subsurface interstitial O under the Al-terminated Al3Ti(110) surface, the most weakly bound atom of an adsorbed layer of 5.7 O atoms/nm² (4 per cell), with the others left on the surface, most stable site up to 2.15 Å deep; RPBE on rescaled rev-vdW-DF2 geometries (remark: the same calculation in rev-vdW-DF2 missed its lab check on pure metals; reference state: metastable, as a structure with another adatom moved lies lower); energy relative to O on the surface: 0.41 eV